Calculated properties

When W(CH3)6 on the (110) surface of tungsten is calculated with optB88-vdW//rev-vdW-DF2 (remark: the same calculation in rev-vdW-DF2 missed its lab check on binding energies), the harmonic Gibbs free energy of adsorption at 10 Pa and 200 °C is 0.32 eV, the harmonic Gibbs free energy of adsorption at 10 Pa and 300 °C is 0.57 eV and the harmonic Gibbs free energy of adsorption at 10 Pa and 400 °C is 0.82 eV.
When adsorbed CH3CHCHN(CH3)CH3 on Ni/Si-terminated NiSi(111) is calculated with rev-vdW-DF2 (remark: this method missed its lab check on binding energies), the harmonic Gibbs free energy of adsorption at 10 Pa and 200 °C is -0.46 eV, the harmonic Gibbs free energy of adsorption at 10 Pa and 300 °C is -0.14 eV and the harmonic Gibbs free energy of adsorption at 10 Pa and 400 °C is 0.18 eV.
When MoOCl2/t-MoSi2(112) (Si-terminated) is calculated with RPBE//rev-vdW-DF2 (remark: the same calculation in rev-vdW-DF2 missed its lab check on binding energies; some starts fell apart, so it may be short-lived), the harmonic Gibbs free energy of adsorption at 10 Pa and 200 °C is -1.08 eV, the harmonic Gibbs free energy of adsorption at 10 Pa and 300 °C is -0.78 eV and the harmonic Gibbs free energy of adsorption at 10 Pa and 400 °C is -0.48 eV.
We ran optB88-vdW//rev-vdW-DF2 on CH3CN adspecies on the Si termination of CoSi2(111) (remark: the same calculation in rev-vdW-DF2 missed its lab check on binding energies) and found that its harmonic Gibbs free energy of adsorption at 10 Pa and 200 °C is 0.11 eV, its harmonic Gibbs free energy of adsorption at 10 Pa and 300 °C is 0.37 eV and its harmonic Gibbs free energy of adsorption at 10 Pa and 400 °C is 0.63 eV.
We ran RPBE//rev-vdW-DF2 on CH3NH2 adspecies on the Al termination of RuAl(100) (remark: the same calculation in rev-vdW-DF2 missed its lab check on binding energies; the program warned about an electronic state) and found that its harmonic Gibbs free energy of adsorption at 10 Pa and 200 °C is 0.64 eV, its harmonic Gibbs free energy of adsorption at 10 Pa and 300 °C is 0.88 eV and its harmonic Gibbs free energy of adsorption at 10 Pa and 400 °C is 1.12 eV.
When SiH4 on the (111) surface of molybdenum is calculated with RPBE//rev-vdW-DF2 (remark: the same calculation in rev-vdW-DF2 missed its lab check on binding energies; some starts fell apart, so it may be short-lived), the harmonic Gibbs free energy of adsorption at 10 Pa and 200 °C is 0.17 eV, the harmonic Gibbs free energy of adsorption at 10 Pa and 300 °C is 0.38 eV and the harmonic Gibbs free energy of adsorption at 10 Pa and 400 °C is 0.59 eV.
We ran r2SCAN+rVV10//rev-vdW-DF2 on CH3 adsorbed on Al-terminated Al3Ta(110) (remark: the same calculation in rev-vdW-DF2 missed its lab check on binding energies) and found that its harmonic Gibbs free energy of adsorption at 10 Pa and 200 °C is -0.79 eV, its harmonic Gibbs free energy of adsorption at 10 Pa and 300 °C is -0.58 eV and its harmonic Gibbs free energy of adsorption at 10 Pa and 400 °C is -0.36 eV.
We ran rev-vdW-DF2 on SiFI3 adsorbed on C54-TiSi2(111) with Si termination (remark: this method missed its lab check on binding energies) and found that its harmonic Gibbs free energy of adsorption at 10 Pa and 200 °C is 0.68 eV, its harmonic Gibbs free energy of adsorption at 10 Pa and 300 °C is 0.95 eV and its harmonic Gibbs free energy of adsorption at 10 Pa and 400 °C is 1.21 eV.
When AlClI2 adsorbed on Al/Rh-terminated RhAl(110) is calculated with RPBE//rev-vdW-DF2 (remark: the same calculation in rev-vdW-DF2 missed its lab check on binding energies; a pose with a barely broken bond is lower; some starts fell apart, so it may be short-lived), the harmonic Gibbs free energy of adsorption at 10 Pa and 200 °C is 0.02 eV, the harmonic Gibbs free energy of adsorption at 10 Pa and 300 °C is 0.29 eV and the harmonic Gibbs free energy of adsorption at 10 Pa and 400 °C is 0.55 eV.
We ran r2SCAN+rVV10//rev-vdW-DF2 on SiF3N(CH3)2 adsorbed on Si-terminated MnP-type RhSi(011) (axes b < a < c) (remark: the same calculation in rev-vdW-DF2 missed its lab check on binding energies) and found that its harmonic Gibbs free energy of adsorption at 10 Pa and 200 °C is 0.32 eV, its harmonic Gibbs free energy of adsorption at 10 Pa and 300 °C is 0.60 eV and its harmonic Gibbs free energy of adsorption at 10 Pa and 400 °C is 0.88 eV.
We ran optB88-vdW//rev-vdW-DF2 on SiH3F adspecies on the Si termination of Mo3Si(110) (remark: the same calculation in rev-vdW-DF2 missed its lab check on binding energies) and found that its harmonic Gibbs free energy of adsorption at 10 Pa and 200 °C is -0.17 eV, its harmonic Gibbs free energy of adsorption at 10 Pa and 300 °C is 0.09 eV and its harmonic Gibbs free energy of adsorption at 10 Pa and 400 °C is 0.35 eV.
We ran rev-vdW-DF2 on SiBrI3 adspecies on the Si termination of NbSi2(10-12) (remark: this method missed its lab check on binding energies) and found that its harmonic Gibbs free energy of adsorption at 10 Pa and 200 °C is 0.45 eV, its harmonic Gibbs free energy of adsorption at 10 Pa and 300 °C is 0.71 eV and its harmonic Gibbs free energy of adsorption at 10 Pa and 400 °C is 0.97 eV.
We ran optB88-vdW//rev-vdW-DF2 on Ni(EtCp)2 adsorbed on Ni(111) (remark: the same calculation in rev-vdW-DF2 missed its lab check on binding energies) and found that its harmonic Gibbs free energy of adsorption at 10 Pa and 200 °C is -0.55 eV, its harmonic Gibbs free energy of adsorption at 10 Pa and 300 °C is -0.24 eV and its harmonic Gibbs free energy of adsorption at 10 Pa and 400 °C is 0.06 eV.
When AlH(CH3)Cl adsorbed on the Al-terminated θ-CuAl2(001) surface is calculated with RPBE//rev-vdW-DF2 (remark: the same calculation in rev-vdW-DF2 missed its lab check on binding energies), the harmonic Gibbs free energy of adsorption at 10 Pa and 200 °C is 0.16 eV, the harmonic Gibbs free energy of adsorption at 10 Pa and 300 °C is 0.43 eV and the harmonic Gibbs free energy of adsorption at 10 Pa and 400 °C is 0.69 eV.
We ran r2SCAN+rVV10//rev-vdW-DF2 on AlH2(iPr-amd) adsorbed on Cu(111) (iPr-amd: N,N'-diisopropylacetamidinate) (remark: the same calculation in rev-vdW-DF2 missed its lab check on binding energies; some starts fell apart, so it may be short-lived) and found that its harmonic Gibbs free energy of adsorption at 10 Pa and 200 °C is -0.89 eV, its harmonic Gibbs free energy of adsorption at 10 Pa and 300 °C is -0.61 eV and its harmonic Gibbs free energy of adsorption at 10 Pa and 400 °C is -0.33 eV.
We ran r2SCAN+rVV10//rev-vdW-DF2 on CF2O on the (0001) surface of ruthenium (remark: the same calculation in rev-vdW-DF2 missed its lab check on binding energies; some starts fell apart, so it may be short-lived) and found that its harmonic Gibbs free energy of adsorption at 10 Pa and 200 °C is 0.14 eV, its harmonic Gibbs free energy of adsorption at 10 Pa and 300 °C is 0.40 eV and its harmonic Gibbs free energy of adsorption at 10 Pa and 400 °C is 0.66 eV.
When CoH(PF3)4 adsorbed on Al/Co-terminated CoAl(110) is calculated with optB88-vdW//rev-vdW-DF2 (remark: the same calculation in rev-vdW-DF2 missed its lab check on binding energies), the harmonic Gibbs free energy of adsorption at 10 Pa and 200 °C is 0.65 eV, the harmonic Gibbs free energy of adsorption at 10 Pa and 300 °C is 0.92 eV and the harmonic Gibbs free energy of adsorption at 10 Pa and 400 °C is 1.19 eV.
We ran optB88-vdW//rev-vdW-DF2 on Sc(N(CH3)2)3 adsorbed on Sc/Si-terminated ScSi(010) (axes c < a < b) (remark: the same calculation in rev-vdW-DF2 missed its lab check on binding energies; the program warned about an electronic state) and found that its harmonic Gibbs free energy of adsorption at 10 Pa and 200 °C is -2.50 eV, its harmonic Gibbs free energy of adsorption at 10 Pa and 300 °C is -2.18 eV and its harmonic Gibbs free energy of adsorption at 10 Pa and 400 °C is -1.87 eV.
We ran RPBE//rev-vdW-DF2 on surface-bound Mo(CO)6 on (001)-oriented, Mo/N-terminated beta-phase Mo2N (remark: the same calculation in rev-vdW-DF2 missed its lab check on binding energies) and found that its harmonic Gibbs free energy of adsorption at 10 Pa and 200 °C is 0.57 eV, its harmonic Gibbs free energy of adsorption at 10 Pa and 300 °C is 0.89 eV and its harmonic Gibbs free energy of adsorption at 10 Pa and 400 °C is 1.21 eV.
We ran rev-vdW-DF2 on Ir(CH2CHCHCH2)Cp adsorbed on Ir(111) (remark: this method missed its lab check on binding energies) and found that its harmonic Gibbs free energy of adsorption at 10 Pa and 200 °C is 0.35 eV, its harmonic Gibbs free energy of adsorption at 10 Pa and 300 °C is 0.64 eV and its harmonic Gibbs free energy of adsorption at 10 Pa and 400 °C is 0.92 eV.
We ran RPBE//rev-vdW-DF2 on adsorbed CH3CH(CH3)NHCCH on Co/Si-terminated CoSi(100) (remark: the same calculation in rev-vdW-DF2 missed its lab check on binding energies) and found that its harmonic Gibbs free energy of adsorption at 10 Pa and 200 °C is -0.40 eV, its harmonic Gibbs free energy of adsorption at 10 Pa and 300 °C is -0.10 eV and its harmonic Gibbs free energy of adsorption at 10 Pa and 400 °C is 0.20 eV.
When HCHO on the (111) surface of rhodium is calculated with r2SCAN+rVV10//rev-vdW-DF2 (remark: the same calculation in rev-vdW-DF2 missed its lab check on binding energies; the slab's lower magnetic state isn't used), the harmonic Gibbs free energy of adsorption at 10 Pa and 200 °C is -0.09 eV, the harmonic Gibbs free energy of adsorption at 10 Pa and 300 °C is 0.17 eV and the harmonic Gibbs free energy of adsorption at 10 Pa and 400 °C is 0.43 eV.
We ran rev-vdW-DF2 on adsorbed CH4 on Al/Sc-terminated Al3Sc(111) (remark: this method missed its lab check on binding energies) and found that its harmonic Gibbs free energy of adsorption at 10 Pa and 200 °C is 0.68 eV, its harmonic Gibbs free energy of adsorption at 10 Pa and 300 °C is 0.84 eV and its harmonic Gibbs free energy of adsorption at 10 Pa and 400 °C is 1.01 eV.
When cyclo[CH2CH2CH2CH2CH2CH2]* on Al-terminated Al3Ti(110) is calculated with rev-vdW-DF2 (remark: this method missed its lab check on binding energies), the harmonic Gibbs free energy of adsorption at 10 Pa and 200 °C is 0.69 eV, the harmonic Gibbs free energy of adsorption at 10 Pa and 300 °C is 0.90 eV and the harmonic Gibbs free energy of adsorption at 10 Pa and 400 °C is 1.12 eV.
When SiHCl3 adsorbate on Ni-terminated δ-Ni2Si(100) (lattice axes b < a < c) is calculated with optB88-vdW//rev-vdW-DF2 (remark: the same calculation in rev-vdW-DF2 missed its lab check on binding energies; some starts fell apart, so it may be short-lived), the harmonic Gibbs free energy of adsorption at 10 Pa and 200 °C is -0.28 eV, the harmonic Gibbs free energy of adsorption at 10 Pa and 300 °C is -0.03 eV and the harmonic Gibbs free energy of adsorption at 10 Pa and 400 °C is 0.22 eV.